| crystal | case | theory | remark | fragment rise at 142.3 fs [Å] | fragment rise at 184.3 fs [Å] | fragment rise at 246.81 fs [Å] | fragment rise at 370.31 fs [Å] | fragment rise at 503.22 fs [Å] |
|---|---|---|---|---|---|---|---|---|
| amorphous HfO2 with 6.7 OH per nm², then with OH replaced by Cl at 3.3 per nm² | recoil ejection of HfCl2 from the surface, outward-normal kick to the whole HfCl2 group incl. shared ligands, 5 Hf-O and 2 Cl-Hf bonds to the surface, Hf 3.39 Å below the highest atom, 1.19 nm² cell, 0 K, one trajectory, 19.18 eV recoil, departing fragment = kicked atoms plus ligands that stayed on them, minus any that broke away | r2SCAN molecular dynamics | may be off, as the trajectory didn't conserve energy well; a learned potential made the glass | 3.50 | 4.01 | 4.51 | 5.00 | 5.50 |